Task: estimate the rev-vdW-DF2 result for the reaction MoO2(acac)2* → MoO2(acac)* + acac* on Mo(321) precovered with 5.4 Al per nm² (1.67 nm² cell, acac: acetylacetonate) (remark: the barrier may be too high, as the path starts above the reactants' lowest state).
Answer: length of the breaking Mo-O bond in the transition state 2.60 Å, magnitude of the TS imaginary frequency with the slab atoms held fixed 88 cm-1, net adsorbate charge at the transition state from Bader analysis -3.71 e and ΔZPE‡ (forward) 0.00 eV

Task: estimate the rev-vdW-DF2 result for loss of one O atom from adsorbed MoOI to the surface, forming MoI* and O*, on Si-terminated Mo5Si3(110).
Answer: length of the breaking Mo-O bond in the transition state 3.49 Å, magnitude of the TS imaginary frequency with the slab atoms held fixed 101 cm-1, net adsorbate charge at the transition state from Bader analysis -1.16 e and ΔZPE‡ (forward) -0.01 eV